{"formula": "rhombohedral ordered Ga0.25Al0.75P0.75As0.25", "sg": "R3m, no. 160", "xc": "DFT-PBEsol", "mean electron mass [electron masses]": 0.33}
{"formula": "rhombohedral COTe", "sg": "R3m, no. 160", "case": "at a pressure of 1 GPa", "xc": "optB88-vdW", "mean electron mass [electron masses]": 0.89}
{"formula": "tetragonal TiGeO4", "sg": "I-4, no. 82", "case": "+0.75% isotropic strain within the (001) plane", "xc": "DFT-r2SCAN", "mean electron mass [electron masses]": 2.08}
{"formula": "monoclinic C5H5NO3S", "sg": "P2_1/c, no. 14", "case": "at a pressure of 3 GPa", "xc": "HSE03", "mean electron mass [electron masses]": 1.72}